First-principles data

CuMgAs(11$\bar{2}$0) surface (P3m1), 8.2 Å thin film
functional: HSE03
calculated VBM–CBM gap: 0.58 eV

MnSb$_2$S$_4$ (P$\bar{1}$), point defect $\mathrm{N_{S}}$ (site 2 of 4), 1 out of 16
functional: r2SCAN
remark: not the ground state
total spin magnetic moment of the cell: 19 μB
maximum atom-resolved spin moment: 4.437 μB

Ga$_2$HfY$_2$, (100) slab, film thickness ~14 Å, plane indexed on the ordered lattice, Pb replacing the outermost Ga atoms
functional: HSE06
calculated VBM–CBM gap: 0.00 eV

CaMgTeSO8 (P3m1)
functional: PBEsol
highest zone-center phonon frequency of the computed cell: 1098 cm⁻¹

NiCo$_3$W$_3$NbGe$_4$ (Pm)
functional: SevenNet-0 (machine-learned potential)
θ$_D$^el: 242.4 K

VSn2PtSe8 (P2/m), Cl substituting for Se (next to 1 Pt and 2 Sn), 1 in 16
functional: HSE06+D3(BJ)
total spin magnetic moment of the cell: 3.254 μB
maximum atom-resolved spin moment: 1.913 μB

Ti4C3O (Cmmm), neutral C vacancy (site 1 of 2), 32-atom cell, from the pure elements
functional: PBEsol
defect formation energy: 1.84 eV

CoNb$_4$As(101) surface (P4/mcc), 7.8 Å thin film
functional: r2SCAN
electronic DOS in a window of about ±0.2 eV centered on the Fermi energy: 0.838 states/eV per atom

Sn$_4$MnMg (Fmmm), point defect $\mathrm{Fe_{Mn}}$, 1 out of 4
functional: r2SCAN
substitutional energy: 0.48 eV

PtSrRa$_2$O$_6$ (Fm$\bar{3}$m)
functional: PBEsol
electronic DOS in a window of about ±0.2 eV centered on the Fermi energy: 0.998 states/eV per atom
G$_{VRH}$: 44.81 GPa
Young's modulus (Voigt–Reuss–Hill average): 118.5 GPa
elastic tensor component C$_{11}$: 226.4 GPa
elastic tensor component C$_{12}$: 53.23 GPa
elastic tensor component C$_{44}$: 27.88 GPa

Y2Pd2Au (P4/mbm), (100) surface, 11.1 Å film
functional: rMS-RPBEl
workfunction: 3.00 eV

tungsten digermanide (WGe$_2$) (I4/mmm), point defect $\mathrm{As_{Ge}}$, 1 out of 18
functional: r2SCAN
electronic DOS in a window of about ±0.4 eV centered on the Fermi energy: 0.236 states/eV per atom

Sn$_2$Pd$_4$Ca$_3$ (C2/m), point defect $\mathrm{Ga_{Sn}}$, 1 out of 8
functional: r2SCAN
electronic DOS in a window of about ±0.4 eV centered on the Fermi energy: 0.425 states/eV per atom

Na$_2$GeHfSe$_4$ (P2/m), point defect $\mathrm{Ge_{Hf}}$[0], 32-site supercell, all Δμ = 0 relative to the elemental phases
functional: PBEsol
defect formation energy: 3.56 eV

Mg$_2$KCsSbAs (Imm2)
functional: mBJ
m$_h$* (harmonic average over directions): 0.699 m_0

zinc telluride (ZnTe) (Pmmn)
functional: HSE06
calculated VBM–CBM gap: 2.14 eV
experimental value: ZnTe (sphalerite, F-43m): band gap = 2.25 eV (at Γ)

iridium oxide (IrO$_2$) (Pa$\bar{3}$), point defect $\mathrm{Pd_{Ir}}$, 1 out of 16
functional: HSE06
electronic DOS in a window of about ±0.4 eV centered on the Fermi energy: 0.484 states/eV per atom

Ca2SnSe4 (Cmmm)
functional: HSE06
remark: doubtful
calculated largest spacing between adjacent energy levels near the Fermi level: 1.216 eV

MgLa2Cu3Zn4 (P-4m2), neutral Cu vacancy (8-fold site), 30-atom cell
functional: LDA
remark: doubtful: the cells may differ in a second way, such as a distortion that only some of them made, so their differences needn't come from the stated change
electronic DOS in a window of about ±0.4 eV centered on the Fermi energy: 0.698 states/eV per atom

C40 vanadium disilicide(11$\bar{2}$0) surface, 9.8 Å thin film
functional: r2SCAN+D3(BJ)
workfunction: 4.32 eV
experimental value: VSi2 (P6222): work function = 3.2 eV (298 K)

Nb$_2$TiSi$_2$ (P4/mbm)
functional: optB88-vdW
electronic DOS in a window of about ±0.4 eV centered on the Fermi energy: 0.396 states/eV per atom

Zr3TiCd2Au2 (P21/m)
functional: PBEsol
formation enthalpy: -0.31 eV per atom

Sc$_3$GeTe$_2$(001) surface (Fddd), 6.0 Å thin film
functional: HSE06
workfunction: 3.69 eV

CoFeCuGe$_2$ (P2/c), point defect $\mathrm{Au_{Cu}}$, 1 out of 6
functional: r2SCAN
length of lattice vector a: 3.899 Å
lattice parameter b: 6.629 Å
unit cell dimension c: 4.939 Å
⟨d⟩ from the doped site to its 12 NNs: 2.673 Å
atomic volume change ΔΩ/Ω$_0$: 1.784 %

AgCoTi$_4$(101) surface (P4/mmm), 11.3 Å thin film
functional: PBEsol
calculated VBM–CBM gap: 0.00 eV

Ti$_3$Te, (111) slab, ~7 Å thick, outermost Ti replaced by Zr
functional: PBEsol
workfunction: 4.01 eV

SnFe$_5$(10$\bar{1}$0) surface (P$\bar{3}$m1), 10.6 Å thin film
functional: PBEsol
electronic DOS in a window of about ±0.2 eV centered on the Fermi energy: 0.850 states/eV per atom
DOS spin polarization near E$_F$: -32.44 %
maximum atom-resolved spin moment: 2.524 μB

AlPd$_{14}$Hf (P4/mmm), point defect $\mathrm{v_{Pd}}$[0] (site 3 of 5), 32-site supercell, all Δμ = 0 relative to the elemental phases
functional: PET-OMAD-S (machine-learned potential)
defect formation energy: 1.76 eV

Sn$_5$La$_2$ (P2/m)
functional: HSE06
electronic DOS in a window of about ±0.4 eV centered on the Fermi energy: 0.392 states/eV per atom

SnNb$_2$Hf (P2$_1$/m)
functional: PET-OMAD-S (machine-learned potential)
remark: doubtful
G$_{VRH}$: 42.03 GPa
Young's modulus (Voigt–Reuss–Hill average): 114.1 GPa
Hill-averaged Poisson ratio: 0.357
longitudinal sound speed in the polycrystalline material: 4.303 km/s
polycrystalline shear wave velocity: 2.030 km/s
θ$_D$^el: 252.0 K

Sn$_4$MgTe$_5$ (C2/m), point defect $\mathrm{v_{Te}}$[0] (site 1 of 3), 30-site supercell, all Δμ = 0 relative to the elemental phases
functional: PBEsol
defect formation energy: 2.09 eV

Bi2S3O12 (C2/c), Ge substituting for Bi, 1 in 4
functional: PBEsol
total spin magnetic moment of the cell: 1 μB